Computed values

Rb2Li2PuO6 in R-3m; DFT (r2SCAN); absolute value of the spin moment μ_S at the Pu site (SOC included) 0.21 μ_B; net spin moment with SOC 0.13 μB per formula unit
Ag2PbMgF6 in P21/c; DFT (r2SCAN); energy above the convex hull 41 meV atom⁻¹; atomisation energy per atom 3.90 eV atom⁻¹; ρ_calc 6.44 g/cm3; formation energy with SOC -2.306 eV atom⁻¹
ZrIr4Sn6 in I-42m; DFT (r2SCAN); Zr 4d partial density of states at the Fermi level per eV per Zr atom 0.91; Ir 5d partial density of states at the Fermi level per eV per Ir atom 0.29; Sn 5s partial density of states at the Fermi level per eV per Sn atom 0.036; Sn 5p partial density of states at the Fermi level per eV per Sn atom 0.21
CrMnAl4 in P4/mmm; DFT (r2SCAN); R at λ = 450 nm 54 %; R at λ = 550 nm 48 %; R at λ = 633 nm 47 %; R at λ = 650 nm 47 %
Li2TlNp3Se6 in C2/m; r²SCAN+rVV10; nearest-neighbour Li–Se distance 2.78 Å; nearest-neighbour Np–Se distance 2.87 Å; nearest-neighbour Tl–Se distance 3.12 Å
LaPdPtIn2 in P4/nmm; DFT (r2SCAN); unscreened Drude plasma frequency ħω_p 4.32 eV; lowest unscreened intraband plasma energy over electric-field directions 2.91 eV; lowest plasmon frequency 11.51 eV; plasmonic figure of merit −ε′/ε″ at 633 nm 0.39; solar energy absorption of an opaque layer 38 %; light transmittance τ_v of a 10 nm layer 38 %
K4ZnP2S8 in P-1; r²SCAN+rVV10; calculated smallest direct gap 2.87 eV
Sr2AgSb2 in C2/m; r²SCAN+rVV10; Im ε_inter at ħω = 3 eV 12; Im ε_inter at ħω = 5 eV 6.7
Cs2SbCl7 in Fm-3m; r²SCAN+rVV10; effective mass of electrons 0.33 m_0
Co2MnGe in P4/mmm; DFT (r2SCAN); Bader volume averaged over Co sites 11.6 Å³; Bader volume averaged over Mn sites 10.2 Å³; Bader volume averaged over Ge sites 13.1 Å³
Hg2CdGeF6 in C2/m; hybrid DFT (HSE06); calculated bandgap energy 3.20 eV
LaAuGa2 in Cmcm; DFT (r2SCAN); bulk elastic modulus 88 GPa
CoAuAl2 in P4/mmm; DFT (r2SCAN); real part of the relative permittivity at 633 nm -1.2; imaginary part of the relative permittivity at 633 nm 20
KHF in C2/m; r²SCAN+rVV10; shortest H–H bond length 0.75 Å; nearest-neighbour H–F distance 2.31 Å; nearest-neighbour K–F distance 2.59 Å
Zr5Ru4Rh in P4/mmm; DFT (r2SCAN); V/N 17.4 Å³ per atom
Sr2InGa3 in Cm; DFT (r2SCAN); unscreened Drude plasma frequency ħω_p 2.68 eV; lowest unscreened intraband plasma energy over electric-field directions 2.27 eV; lowest plasmon frequency 11.96 eV; solar energy absorption of an opaque layer 42 %; light transmittance τ_v of a 10 nm layer 13 %; hyperbolic spectral bandwidth Δ(ħω) 0.00 eV